PBEsol predicts that PtSbSe [P3m1] has a formation energy per atom of -0.37 eV/atom. r2SCAN predicts that a Bi-on-Te substitution (Bi_Te) in magnesium cadmium telluride MgCd₃Te₄ [#215] (1 in 16) has a ΔE_sub of 2.35 eV. LDA predicts that a neutral Ag self-interstitial (Agᵢ) in Ca₂AgZn₅ intermetallic [#11] (32-atom cell, from the pure elements) (remark: doubtful: it includes the strain energy of another functional's geometry) has a formation enthalpy of -0.06 eV. r2SCAN gives Nb substituting for Si in CdI2-type SiS2 [P-3m1] (1 in 9) a total magnetization of the cell of 1 μ_B and a largest local spin magnetic moment μ_spin of 0.665 μ_B. HSE06 gives the ruthenium iron silicide RuFeSi [#63] a N(E) within ~0.2 eV of EF of 0.230 states/eV per atom, a spin polarization P close to the Fermi level of -3.66 % and a largest local spin magnetic moment μ_spin of 2.820 μ_B. HSE06 gives a Co-on-Ir substitution (Co_Ir) in HfFeIrGa intermetallic [#216] (1 in 8) a theoretical largest Eg near the Fermi energy of 0.909 eV and a theoretical HOMO-LUMO gap of 0.909 eV. PET-OMat-S (machine-learned potential) gives Mo₂Ta₂CN₃ [#156] a bulk modulus of 321 GPa. HSE06 predicts that the (010) surface plane of CdK₂SbH [#11] (7.2 Å film) has a separation of the film's two opposite outermost atomic planes of 5.904 angstrom and a minimum atomic pair distance r_min of 1.837 angstrom. PBEsol gives the calcium tin selenide Ca₂SnSe₄ [#55] a cell volume per atom of 25.5 A^3/atom. PBEsol gives a (110)-oriented slab of magnesium scandium manganese sulfide Mg₂Sc₂MnS₆ (about 10 Å thick (on the ordered crystal's own axes), with O for the outermost S) a net magnetization of 0.45 μB/atom. HSE06 gives the (010) surface plane of Ba₄TeI₄ [#12] (9.7 Å film) (remark: doubtful: it includes the strain energy of another functional's geometry) a surface energy γ of 0.33 J/m^2. PBEsol predicts that a Mn-on-Cu substitution (Mn_Cu) (site 4 of 5) in Pt₆Cu₅ intermetallic [#1] (1 in 15) has a N(E) within ~0.4 eV of EF of 0.726 states/eV per atom, a spin polarization P close to the Fermi level of 3.36 %, a total magnetization of the cell of 4.41 μ_B and a largest local spin magnetic moment μ_spin of 3.685 μ_B. PBEsol gives a neutral vanadium vacancy (Vac_V) in silver thallium vanadium fluoride AgTlVF₆ [#216] (36-atom cell, from the pure elements) a formation enthalpy of 7.27 eV. PBEsol predicts that AgInSn intermetallic [#10] (remark: doubtful) has a N(E) within ~0.2 eV of EF of 0.417 states/eV per atom. PET-MAD-S 1.6 (machine-learned potential) predicts that the (11-20) surface of MgHf2C [R3m] (9.8 Å film) has a surface energy γ of 2.12 J/m^2. PET-OMat-S+D3(BJ) (machine-learned potential) predicts that an atomically thin sheet of zirconium tin selenide Zr₂Sn₃Se₁₀ [#12] (1 layer) has an energy of cleavage of 0.38 J/m^2.